DFT results

r²SCAN gives a-InAlO_x (In:Al = 2:1) (remark: a learned potential made the glass; not checked against measurements; sensitive to soft modes) an ionic part of the static dielectric constant of 10.2.